Computed values

With r2SCAN+rVV10, we obtain for a 4-layer stack of BN in Ab Bc Ca Ab stacking (anion positions in capital letters, lowest atomic plane first) (remark: not checked against measurements) a layer-layer binding energy per vdW interface of 21.23 meV/Å^2.
Calculations on one triplet O2 molecule in SiO2 (amorphous, Si:OH = 6:1, model formula Si36O75H6) (most stable site in a single supercell, center 3.07 Å from the nearest unperturbed host atom, shortest guest–host distance d(O–H) = 2.84 Å, static) with r2SCAN+rVV10 (remark: the glass is a bond-switching model; the search can miss sites where the gas takes an electron or reacts) yield a largest harmonic wavenumber of the guest species with the host immobilized of 1630 cm-1, an ω_harm of the guest (2nd highest mode, fixed host) of 100 cm-1, a 3rd highest guest harmonic frequency in the frozen-host approximation of 90 cm-1, a 4th highest harmonic frequency of the guest (host atoms fixed) of 90 cm-1, a 5th highest harmonic frequency of the guest (host atoms fixed) of 70 cm-1 and a 6th highest harmonic frequency of the guest (host atoms fixed) of 30 cm-1.
With PBE0-D3(BJ)//ωB97X-D3(BJ), we obtain for the gas-phase reaction SiCl3(CH2CH2CH3) + cyclo[CH2SiH2CH2SiH2] → SiCl2(CH2CH2CH3)(CH2SiH2CH2SiH2Cl) (second reactant: a molecular model of a carbosilane ring of two Si; surface modeled: a low-k organosilicate) (remark: not checked against measurements) a ΔH_rxn at 298 K of -105.7 kJ mol⁻¹.
Calculations on an isolated neutral Ge–Zr atom pair (lowest state found, referenced to the free atoms) with scalar-relativistic r2SCAN (remark: not checked against measurements; r2SCAN's free Zr atom has a configuration that isn't the lowest in CCSD(T)) yield an interaction energy at a separation of 1 Å of 148.9 eV, an interaction energy at a separation of 1.1 Å of 97.26 eV, an interaction energy at a separation of 1.2 Å of 63.58 eV, an interaction energy at a separation of 1.3 Å of 41.20 eV, an interaction energy at a separation of 1.4 Å of 26.38 eV and an interaction energy at a separation of 1.5 Å of 16.62 eV.
Calculations on a shorted capacitor of tetragonal (P4mm) PbZr0.5Ti0.5O3 (001) between SrO-ended SrIrO3(001) electrodes (17 cation planes thick, ending in (Zr,Ti)O2, ordered alloy, cubic perovskite SrIrO3 strained to fit the film, abrupt single-domain model) with r2SCAN+rVV10 (remark: not checked against measurements; a band edge is near the Fermi level in r2SCAN+rVV10, so carriers may spill into the film) yield a zero-field P_⊥ of the film-center structure of 66.8 μC/cm².
Calculations on vanadium on the indium site in bixbyite diindium trioxide (indium site of C2 point symmetry, defect with charge +2 e) with r2SCAN meta-GGA yield a separation between the vanadium atom and each of its 2 nearest oxygen atoms of 1.80 Å, a stretching force constant between vanadium and each of its 2 nearest oxygen atoms of 11.5 eV/Å², a 3rd to 4th shortest V–O interatomic distance of 1.83 Å, a V–O bond-stretching force constant k (3rd–4th closest O atoms) of 9.5 eV/Å², a V–O distance (5th to 6th nearest O atoms) of 2.25 Å and a k_stretch(V–O) for the 5th–6th nearest O of -1.8 eV/Å².
Calculations on one Au atom on free-standing pristine hexagonal bilayer SiO2 with rev-vdW-DF2 on r2SCAN+rVV10 geometries (remark: not checked against measurements) yield an activation energy for penetration of the sheet from its lowest-energy site of 0.80 eV.
Calculations on the conversion of adsorbed Ir(CH2CHCH2)(CO)3 and adsorbed hydrogen into adsorbed Ir(CO)3 and adsorbed CH3CHCH2 on Ir(111) with harmonic transition-state theory on RPBE//rev-vdW-DF2 (remark: the saddle is only one stage's, and another may be higher; a lower path, on which other bonds change too, may exist; the barrier may be far too high, as the path may not begin at the reactant's lowest pose; DFT didn't follow the whole path) yield a log₁₀(k_−1/s⁻¹), reverse step, per site with θ = 1 for each reacting adsorbate, T = 300 °C of -5.0.